Simulation summary

Ti6C3S2 (space group C2/m), +1% biaxial strain in the (100) plane by r2SCAN -> electronic density of states near the Fermi level (within about 0.4 eV) 0.500 states/eV per atom, energy relative to the unstrained structure 2.343 meV/atom, direction-averaged in-plane stress σ$_{ip}$ (positive for tension) 2.826 GPa